Nb substituting for Rh at the Σ5 (310)[001] symmetric tilt grain boundary in CsCl-type RhAl, substituting for Rh 2.1 Å from the boundary plane, one solute atom per 0.84 nm²
functional: DFT (r2SCAN)
remark: not checked against measurements
segregation energy from a substitutional site in bulk RhAl (negative if bound): -0.49 eV